r2SCAN (VASP) predicts that interstitial He at the coherent twin boundary on (111) in Ge (Fd-3m) (charge 0) (remark: not checked against measurements) has a segregation energy (on the lowest site in the fault, negative if bound) of -0.284 eV.
HSE06 on r2SCAN geometries (VASP) predicts that substitutional In on the Si site at the (5,3) triple Shockley stacking fault on the (0001) plane in silicon carbide (P63mc) (4H polytype, Zhdanov numbers counted towards the Si face, charge -1) (remark: not checked against measurements; uncertain by about 0.01 eV from the potential step across the fault) has a segregation energy (on the site nearest the fault plane, negative if bound, from the bulk's hexagonal site, from the side of the polar fault on which the guest's energy is lower) of 0.142 eV and a segregation energy (on the lowest site near the fault, negative if bound, from the bulk's hexagonal site, from the side of the polar fault on which the guest's energy is lower) of 0.058 eV.
DFT (r2SCAN) gives iridium on a platinum site at a coherent twin boundary (CTB) on (111) in platinum (Fm-3m) (remark: not checked against measurements) a segregation energy (on the site nearest the fault plane, negative if bound) of 0.011 eV and a segregation energy (on the lowest site near the fault, negative if bound) of -0.015 eV.
HSE06 on r2SCAN geometries gives Ge on As's site at the antiphase boundary on (110) in InAs (F-43m) (after sliding sideways from the ideal structure, charge -1) (remark: not checked against measurements; the reference site may not be converged) a segregation energy (on the site nearest the fault plane, negative if bound) of -0.383 eV.
PBEsol on r2SCAN geometries gives Mo replacing Al at the peak of the γ-surface path for a 1/6[11-2] displacement on (111) in aluminum (Fm-3m) (remark: not checked against measurements; the reference site may not be converged) a segregation energy (on the site nearest the fault plane, negative if bound) of 0.183 eV and a segregation energy (on the lowest site near the fault, negative if bound) of -0.018 eV.
RPBE on r2SCAN geometries predicts that Ga replacing Ir at the peak of the γ-surface path for a 1/6[11-2] displacement on (111) in iridium (Fm-3m) (remark: not checked against measurements) has a segregation energy (on the site nearest the fault plane, negative if bound) of -0.179 eV.
DFT (r2SCAN) gives Zr replacing Rh at the peak of the γ-surface path for a 1/6[11-2] displacement on (111) in rhodium (Fm-3m) (remark: not checked against measurements) a segregation energy (on the site nearest the fault plane, negative if bound) of -0.142 eV, a segregation energy (on the lowest site near the fault, negative if bound) of -0.157 eV and a change in the fault energy per 1% of sites (estimated for a dilute random solution) of -14.0 mJ/m².
HSE06 on r2SCAN geometries predicts that S on O's site at the prismatic stacking fault on (11-20) in ZnO (P63mc) (with a shift of 1/2[1-101], charge 0) (remark: not checked against measurements) has a segregation energy (on the site nearest the fault plane, negative if bound) of -0.127 eV.
PBEsol on r2SCAN geometries gives Se on Mo's site at the top of the slip by 1/2[1-11] on (110) in Mo (Im-3m) (remark: not checked against measurements; the reference site may not be converged) a segregation energy (on the site nearest the fault plane, negative if bound) of -1.026 eV.
PBEsol on r2SCAN geometries gives Se on As's site at the intrinsic stacking fault on (111) in AlAs (F-43m) (charge +1) (remark: not checked against measurements) a segregation energy (on the site nearest the fault plane, negative if bound, from the side of the polar fault on which the guest's energy is lower) of 0.025 eV and a segregation energy (on the lowest site near the fault, negative if bound, from the side of the polar fault on which the guest's energy is lower) of 0.002 eV.
BEEF-vdW on rescaled rev-vdW-DF2 geometries gives Ni in place of one Si atom 3.0 Å below the Co/Si-terminated CoSi(100) surface (remark: the same calculation in rev-vdW-DF2 missed its lab check on pure metals) a segregation energy (from the like site 4.4 Å deep, negative if this site is favored) of -0.02 eV.
PBEsol on r2SCAN geometries gives manganese on a gallium site at an I1-type (0001) stacking fault in gallium nitride (P63mc) (charge -1) (remark: not checked against measurements) a segregation energy (on the site nearest the fault plane, negative if bound, from the side of the polar fault on which the guest's energy is lower) of 0.051 eV and a segregation energy (on the lowest site near the fault, negative if bound, from the side of the polar fault on which the guest's energy is lower) of -0.020 eV.
HSE06 on r2SCAN geometries gives substitutional As solute on the In site at the (0001) deformation fault (I2) in indium nitride (P63mc) (charge 0) (remark: not checked against measurements; the reference site may not be converged; the charge may not stay on the guest) a segregation energy (on the site nearest the fault plane, negative if bound) of -0.008 eV and a segregation energy (on the lowest site near the fault, negative if bound) of -0.117 eV.
RPBE on rescaled rev-vdW-DF2 geometries gives substitutional Mo on the Si site 0.6 Å below the Ni-terminated δ-Ni2Si(100) surface (axes b < a < c) (remark: the same calculation in rev-vdW-DF2 missed its lab check on pure metals; reference state: metastable, as a structure with a displaced host atom lies lower) a segregation energy (from the like site 3.5 Å deep, negative if this site is favored) of -0.16 eV.
PBEsol on rescaled r2SCAN geometries (VASP) gives substitutional Tl on the Si site at the (111) extrinsic stacking fault in silicon (Fd-3m) (charge -1) (remark: not checked against measurements) a segregation energy (on the site nearest the fault plane, negative if bound) of -0.021 eV and a segregation energy (on the lowest site near the fault, negative if bound) of -0.081 eV.
RPBE on r2SCAN geometries predicts that Ge replacing Zr at the metal-centered coherent twin boundary (cations on the twin plane), (111), in zirconium nitride (Fm-3m) (remark: not checked against measurements; the reference site may not be converged) has a segregation energy (on the site nearest the fault plane, negative if bound) of 0.075 eV and a segregation energy (on the lowest site near the fault, negative if bound) of -0.073 eV.